Calculated properties

Formula & System & Functional & Remark & Spin-up minus spin-down s-electron count in the atomic PAW sphere [electrons] \\
\hline
In-Ga-Zn oxide (amorphous, 3:2:1 metal atomic ratio) & H atom (neighbours Ga at 1.64 Å (which has 4 O), Zn at 1.68 Å (3 O); nearest O at 2.43 and 2.59 Å) at an O vacancy holding one H (charge 0; as H on metal; the missing O was bonded to 1 In, 1 Ga and 2 Zn; nearest metals Zn at 1.9 Å, Ga at 1.9 Å, Zn at 2.4 Å, In at 2.4 Å and Ga at 2.6 Å) & r²SCAN & a learned potential made the glass; this form is never the stable one in HSE06 & 0.004 \\